Calculated properties

| formula | symmetry | case | method | calculated electronic band gap [eV] |
|---|---|---|---|---|
| Sr4Mg4Ga3Sn | Pm, monoclinic | - | LAK | 0.00 |
| MnFe7(100) surface | Cmmm, orthorhombic | 4.2 Å thick | hybrid DFT (HSE06) | 0.00 |
| IrPtTe6 | R-3 | (11-20) surface, 13.1 Å film | hybrid DFT (HSE06) | 0.00 |
| Al3B2As5(100) surface | I-4m2, tetragonal | 7.4 Å thick | hybrid DFT (HSE06) | 0.88 |
| YScPd4Sn2 | R-3m | (11-20) surface, 6.9 Å film | hybrid DFT (HSE06) | 0.00 |
| SrHgO2 | R-3m, rhombohedral | - | hybrid DFT (HSE06) | 3.89 |
| Mo2S3Te | Pmc21, orthorhombic | two-dimensional (2D) nanosheet, 2 monolayers | sX-LDA | 0.68 |
| Fe5Co6Si | Immm | (001) surface, 17.7 Å film | DFT (PBEsol) | 0.00 |